HSE predicts that monoclinic Al3 Ga2 P5 (Cm, monoclinic) (+1.5% uniaxial strain along [100], other dimensions held) has an onset of strong absorption (10 per μm) of 3.757 eV, a reflectance at 589 nm of 25.13 %, a refractive index at 589 nm of 3.011, an extinction coefficient at 589 nm of 0.000, a refractive index at 193 nm of 2.223 and an extinction coefficient at 193 nm of 3.095.
MACE-MPA-0 (machine-learned potential) gives Rb2Ga2PbSn (P4mm) an energy of formation of -0.17 eV/atom.